First-principles data

a shorted capacitor of polar (Pca21) Hf0.5Zr0.5O2 (001) between Ti-ended TiN(111) electrodes, 8 cation planes thick, ordered alloy, rock-salt TiN strained to fit the film, abrupt single-domain model, polarization counted from cubic fluorite by RPBE on r²SCAN+rVV10 geometries (remark: the same calculation in HSE06 missed its lab check; the film became distorted at an interface) => electron Schottky barrier height with polarization pointing toward the interface 0.32 eV
CH2NH2* → CH2NH* + H* on the Al-terminated NiAl(100) surface by harmonic transition-state theory on r²SCAN+rVV10//rev-vdW-DF2 (remark: the same calculation in rev-vdW-DF2 missed its lab check on barriers) => log10 of the forward rate constant in s⁻¹ at 200 °C 4.0, log10 of the forward rate constant in s⁻¹ at 300 °C 5.6, log10 of the forward rate constant in s⁻¹ at 400 °C 6.8, log10 of the backward rate constant in site⁻¹ s⁻¹ at 300 °C and unit coverages 0.4
gas-phase protolysis V(N(CH3)2)4 + N2H4 → V(N(CH3)2)3(NH2NH) + HN(CH3)2 by PW6B95-D3(BJ)//ωB97X-D3(BJ) (remark: the same calculation in ωB97M-V missed its lab check on activation energies; part of the path wasn't followed, so the barrier may be higher) => activation enthalpy at 298 K relative to the separated reactants on the doublet surface 60.3 kJ mol⁻¹
clean Cu(111) surface, surface Cu atom (bonded to 6 Cu, and to 2 O of the adsorbate; 1.0 Å above the adsorbate-free surface's top heavy atom) beside the adsorbed product of the step O2 → O* + O* (O2 dissociates at its O-O bond), areal coverage of 1.14 per square nanometer by r²SCAN ΔSCF on r²SCAN+rVV10 geometries (remark: the product may have lower forms) => Cu 2p3/2 core-level binding energy relative to EF (calibrated against one experimental peak) 932.16 eV, Cu 2p3/2 relative binding energy (substrate line set to zero) -0.64 eV, ΔBE_initial(Cu 2p3/2) vs. substrate peak -0.33 eV, Cu 2p3/2 final-state shift vs. the substrate line -0.31 eV